Simulation summary

Compound  Space group  System  Method  Remark  Result
aqueous cleavage of the Hf-O bond of Hf(OH)3-OTi(OH)3 (a cluster model of doped or mixed HfO2) by water  -  hydrolyzed in pure water, 3 more waters included explicitly  r2SCAN-D4/SMD//B3LYP-D4  this method missed its lab check; the metal has fewer neighbors than in many solids, so may react far more easily than its film; the metal may hold too few waters; ωB97M-V's barriers on metals are below measured ones; forms with a further bridge, which can be much lower, were left out  effective activation Gibbs energy at 25 °C (maximum rise above the lowest preceding minimum, reactants included) 67.3 kJ/mol; log10 of the per-bond transition state theory rate in s⁻¹ at 25 °C in pure H2O 1.0
IrAl  Pm3̄m, no. 221  migration of the N interstitial, P_NH₃ = P_H₂ = 1 bar, hypothetical dilute solution with compound formation suppressed  r2SCAN + harmonic transition-state theory  not checked against measurements; the real crystal is probably full of vacancies, unlike this ideal one  log10 permeability in atoms/(m·s) at 100 °C -37.8; log10 permeability in atoms/(m·s) at 400 °C -10.2; log10 permeability in atoms/(m·s) at 800 °C 2.9
gas-phase dissociative ionization e⁻ + GeMe3(SMe) → GeMe2(SMe)⁺ + CH3 + 2 e⁻  -  -  B2GP-PLYP-D3(BJ)//ωB97X-D3(BJ)  not checked against measurements  0 K thermochemical limit for the reaction 9.41 eV
Ru adatom on Si-precovered Ru(0001) (15.7 Si/nm²)  -  1.02 nm² of surface per periodic cell  rev-vdW-DF2  this method missed its lab check on clean surfaces; the layer is metastable  formation energy with respect to Ru(s) 0.43 eV; change in adsorption energy relative to the clean surface (positive = weaker binding) -0.91 eV
gaseous RuCp  -  name: (cyclopentadienyl)ruthenium  ωB97M-V//ωB97X-D3(BJ)  not checked against measurements  AIE 5.74 eV; EA_vert 0.32 eV
the reaction CH2CHCH* → C2H2* + CH2* on Si-terminated MnP-type RhSi(011) (axes b < a < c)  -  -  r2SCAN+rVV10//rev-vdW-DF2  not checked against measurements  energy of reaction with all species adsorbed separately 0.65 eV
the gas-phase reaction WO2(OEt)2 → WO2(OEt) + OEt  -  -  a collision-limit estimate on r2SCAN-D4//PBE0-D3(BJ)  not checked against measurements  upper limit of log10 k∞ (k∞ in s⁻¹) at 200 °C -28.0; upper limit of log10 k∞ (k∞ in s⁻¹) at 300 °C -19.6; upper limit of log10 k∞ (k∞ in s⁻¹) at 400 °C -13.7
substitutional Si on the In site in freestanding InSe monolayer  -  -  r2SCAN+rVV10 + spin-orbit coupling  depends on the cell's size; such values missed their lab check  transition level ε(-/0) measured from the VBM 2.31 eV; transition level ε(-/0) measured down from the CBM -0.27 eV; (0/-1) charge transition level relative to the vacuum level -3.93 eV
α-cristobalite SiO2(101) with 4.9 single silanols per nm²  -  C atom (in a molecule with no bond to the surface; bonded to 4 C) of intact adsorbed tBuCOOH, coverage 0.61 per nm²  PBEsol ΔSCF on r2SCAN+rVV10 geometries  its lab check passed, but had no case like this  C 1s XPS binding energy referred to the vacuum level of the surface before adsorption and calibrated to a single measured peak 291.30 eV
hafnon (hafnium silicate)  -  O vacancy (V_O), total magnetic moment 0 μB for q = +2 and 1 μB for q = +1  DD-r2SCAN  one charge is never the lowest (negative U)  configuration coordinate displacement ΔQ for the +2/+1 transition 6.95 amu^½ Å; largest single-atom relaxation between charge states +2 and +1 0.84 Å
amorphous mixed oxide of indium, gallium and zinc in the atomic proportions 3:1:1  -  O atom (bonded to 3 In; 2.85 Å from the defect) at interstitial H (charge -1; as a hydroxyl; nearest metals In at 2.7 Å, In at 2.7 Å, In at 3.0 Å, In at 3.3 Å and In at 3.5 Å)  r2SCAN  not checked against measurements; a learned potential made the glass; it may ionize in a larger cell; metals trap two of the electrons, and in HSE06 such forms are almost never as stable as charge +1; without the cell's charged background, about 0.2 eV higher per unit of positive charge; with the core hole its sign may differ  initial-state O 1s core-level binding energy shift relative to the O average in the defect-free film 0.11 eV; change in the atom's initial-state O 1s binding energy on introducing the defect -0.05 eV
a-Al₂O₃ with OH coverage of 7.2 nm⁻²  -  surface Al atom (bonded to 5 O, and to O of the adsorbate; 1.9 Å below the adsorbate-free surface's top heavy atom) beside intact adsorbed tBuCOOH, θ = 0.90 nm⁻²  PBEsol ΔSCF on r2SCAN+rVV10 geometries  one small patch, and a learned potential made the glass; the surface is metastable, as it has a lower form; its calibration, in a metal, may not carry over  Al 2p3/2 XPS binding energy referred to the vacuum level of the surface before adsorption and calibrated to a single measured peak 79.71 eV